Ca2CdSb2 [Pnma]
functional: HSE
remark: doubtful: it includes the strain energy of another functional's geometry
heat of formation: -0.91 eV/atom

Mg3IrCu [Cmcm], (100) surface, 8.9 Å film
functional: r²SCAN+SOC
work function φ: 3.75 eV

TiNbCAs [P-3m1, trigonal]
functional: AM05
density of states N(E) averaged over approximately E_F ± 0.4 eV: 0.293 states/eV per atom

Nb3WMo2 [Imma, orthorhombic], (001) surface, 20.3 Å film
functional: GGA-PBEsol
work function φ: 4.63 eV